When rhombohedral Na3LiI4 (R-3m) is calculated with PET-MAD-S 1.6 (machine-learned potential), the energy of formation is -1.58 eV per atom.

When orthorhombic InAuO (Cmme) is calculated with LDA (remark: doubtful: it includes the strain energy of another functional's geometry), the energy of formation is -0.36 eV per atom.

When trigonal Al8P2Bi3Sb3 (P3m1) is calculated with r²SCAN, the energy of formation is -0.19 eV per atom.

We ran TPSS on tetragonal WSe3 (P-421m) (remark: doubtful: it includes the strain energy of another functional's geometry) and found that its energy of formation is 0.06 eV per atom.

When Sn2CSe6 (C222) is calculated with GGA-PBEsol, the energy of formation is 0.30 eV per atom.

We ran GGA-PBEsol on tetragonal MgGeSi2N4 (I-4) and found that its energy of formation is -0.76 eV per atom.

In the lab, HfN (Fm-3m) shows a formation enthalpy of -371 kJ/mol, or -1.92 eV/atom. When HfN (P63/mmc) is calculated with PET-OMat-S (machine-learned potential), the energy of formation is -1.77 eV per atom.

We ran GGA-PBE on hexagonal TiMg (P-6m2) and found that its energy of formation is 0.22 eV per atom.

When trigonal InGa2P2Sb (P3m1) is calculated with PET-OMAD-S (machine-learned potential), the energy of formation is -0.15 eV per atom.

We ran GGA-PBEsol on rhombohedral Hg2TeS (R-3m) and found that its energy of formation is -0.06 eV per atom.

When orthorhombic Dy3Ni2Cd9 (Immm) is calculated with GGA-PBE, the energy of formation is -0.20 eV per atom.

When PtNi3Si4 (R3) is calculated with PET-OMat-S (machine-learned potential), the energy of formation is -0.36 eV per atom.

We ran LAK on tetragonal Sr2TiSnO6 (I4/m) (remark: doubtful: it includes the strain energy of another functional's geometry) and found that its energy of formation is -3.03 eV per atom.

We ran PBE+U on orthorhombic NaNiPO4 (Pnma) and found that its energy of formation is -2.33 eV per atom.

We ran GGA-PBE on monoclinic InGaAl2As2Sb2 (Cc) and found that its energy of formation is -0.24 eV per atom.

When orthorhombic CsGaSeTe (Pmm2) is calculated with LDA (remark: doubtful: it includes the strain energy of another functional's geometry), the energy of formation is -0.58 eV per atom.

We ran MS2 on hexagonal SiGe (P63/mmc) (remark: doubtful: it includes the strain energy of another functional's geometry) and found that its energy of formation is 0.46 eV per atom.

When Ge2Al2O5 (P-3m1) is calculated with rSCAN (remark: doubtful: it includes the strain energy of another functional's geometry), the energy of formation is -1.82 eV per atom.

We ran PBE+D3(BJ) on LaBiAl2O6 (P4/nbm) (remark: doubtful: it includes the strain energy of another functional's geometry) and found that its energy of formation is -2.69 eV per atom.

We ran GGA-PBE on tetragonal HfTaNbC3 (I4mm) (remark: doubtful: it includes the strain energy of another functional's geometry) and found that its energy of formation is -0.74 eV per atom.

Experimentally, InAsO4 (phase not stated) has a formation enthalpy of -233.8 kcal/mol, or -1.69 eV/atom (298 K). We ran GGA-PBEsol on trigonal InAsO4 (P3121) and found that its energy of formation is -1.32 eV per atom.

When monoclinic MnCoB2 (P21/m) is calculated with revTPSS (remark: doubtful: it includes the strain energy of another functional's geometry), the energy of formation is -0.46 eV per atom.

When GaAl3N4 (Cm) (Cm order with 46% unlike pairs) is calculated with GGA-PBEsol, the energy of formation is -1.29 eV per atom.

We ran LDA on rhombohedral Pb2ZrTiO6 (R3m) (remark: doubtful: it includes the strain energy of another functional's geometry) and found that its energy of formation is -2.75 eV per atom.